{"compound": "am-SiO₂ with a surface OH concentration of 4.1 per nm²", "system": "C atom (bonded to 3 H and C; one of 2 alike) of intact adsorbed AlMe2(OiPr), coverage 0.69 per nm²", "method": "r2SCAN on r2SCAN+rVV10 geometries", "remark": "one small patch, and a learned potential made the glass; the surface is metastable, as it has a lower form; at best metastable, as a reacted form is lower", "Bader charge of C (ground state) [e]": 0.02, "Bader charge of C (with the core hole, counting its charge) [e]": -1.09, "adsorbate's gain of Bader electrons with the core hole (which overstates the charge transfer)": 0.07, "range of the initial-state C 1s shifts over the like atoms (highest less lowest) [eV]": 0.07}